Task: estimate the r2SCAN result for IrSiS (P2_1, no. 4).
Answer: hole eff. mass (b direction) 0.44 mₑ, mh* (6° from c) 0.54 mₑ and effective mass of holes at 6° to the bc-plane normal 1.3 mₑ